DFT results

Formula; Case; Theory; Remark; Result
gaseous CNMe; name: methyl isocyanide; ωB97M-V//ωB97X-D3(BJ); the ion is at best metastable; "C(2p) character of the attached electron's orbital after anion fragmentation 38 %; C(2s) character of the attached electron's orbital after anion fragmentation 35 %; N(2p) character of the attached electron's orbital after anion fragmentation 16 %; excess-electron MO character beyond the occupied free-atom AO shells in the dissociated anion 8 %; excess-electron orbital RMS radius, dissociated anion 1.4 Å"
gaseous CF3SO3H; name: trifluoromethanesulfonic acid; ωB97M-V//ωB97X-D3(BJ); -; "C(2p) character of the attached electron's orbital after anion fragmentation 52 %; F(2p) character of the attached electron's orbital after anion fragmentation 20 %; O(2p) character of the attached electron's orbital after anion fragmentation 16 %; C(2s) character of the attached electron's orbital after anion fragmentation 5 %; excess-electron MO character beyond the occupied free-atom AO shells in the dissociated anion 6 %; excess-electron orbital RMS radius, dissociated anion 1.5 Å"
gaseous Ni(CO)3(OH2); name: aquatricarbonylnickel; ωB97M-V//ωB97X-D3(BJ); -; "C(2p) character of the attached electron's orbital after anion fragmentation 61 %; O(2p) character of the attached electron's orbital after anion fragmentation 25 %; excess-electron MO character beyond the occupied free-atom AO shells in the dissociated anion 10 %; excess-electron orbital RMS radius, dissociated anion 2.3 Å"
gaseous PhOMe; name: anisole; ωB97M-V//ωB97X-D3(BJ); the ion is at best metastable; "C(2p) character of the attached electron's orbital after anion fragmentation 65 %; O(2p) character of the attached electron's orbital after anion fragmentation 33 %; excess-electron orbital RMS radius, dissociated anion 2.1 Å"
gaseous Ni(CO)2(thf); name: dicarbonyl(tetrahydrofuran)nickel; ωB97M-V//ωB97X-D3(BJ); -; "C(2p) character of the attached electron's orbital after anion fragmentation 65 %; O(2p) character of the attached electron's orbital after anion fragmentation 22 %; excess-electron MO character beyond the occupied free-atom AO shells in the dissociated anion 13 %; excess-electron orbital RMS radius, dissociated anion 2.4 Å"